When GdGaO3 (gadolinium orthogallate) (R3c, rhombohedral) is calculated with PBEsol+U (remark: doubtful: it includes the strain energy of another functional's geometry), the ΔE_mix vs. R-3c Ga2O3 and R-3c Gd2O3 is -21.61 meV atom⁻¹.